formula  space group  system  method  result
TiAuAl2 intermetallic  P4/mmm, tetragonal  neutral point defect V_Al, 32-atom simulation cell  GGA-PBEsol  density of states within about 0.4 eV of the Fermi energy 0.544 states/eV per atom
L12 trinickel aluminide  -  point defect In_Al, dopant: In, 11.1%  GGA-PBEsol  density of states within about 0.4 eV of the Fermi energy 0.970 states/eV per atom; degree of spin polarisation around EF -24.37 %; net spin magnetisation per cell 6.11 μB; maximum spin magnetic moment on a single atom 0.268 μB
hafnium titanium vanadium silicide (HfTi2VSi8)  P1, triclinic  neutral vanadium-on-Si antisite defect (next to 2 Hf, 2 Si, 2 Ti and 2 V), 36-atom simulation cell  HSE12  density of states within about 0.4 eV of the Fermi energy 0.226 states/eV per atom
TiNb  I4/mmm  -  HSE03  density of states within about 0.4 eV of the Fermi energy 1.399 states/eV per atom
iron gallium germanide (Fe14GaGe)  Cmmm, orthorhombic  neutral point defect V_Fe (site 2 of 6), 32-atom simulation cell  GGA-PBEsol  density of states within about 0.4 eV of the Fermi energy 0.979 states/eV per atom; degree of spin polarisation around EF -4.60 %; net spin magnetisation per cell 57.49 μB; maximum spin magnetic moment on a single atom 2.458 μB
Ti2CN  P-1, triclinic  neutral point defect V_C (site 1 of 2), 24-atom simulation cell  GGA-PBEsol  density of states within about 0.4 eV of the Fermi energy 0.342 states/eV per atom
Sn2Si7C  R3m, rhombohedral  neutral point defect V_Sn (next to 3 C and 1 Si), 40-atom simulation cell  LDA  density of states within about 0.4 eV of the Fermi energy 0.180 states/eV per atom
phi-AgIn2  I4/mcm  Lu substituting for In, 1 in 16  r²SCAN  density of states within about 0.4 eV of the Fermi energy 0.370 states/eV per atom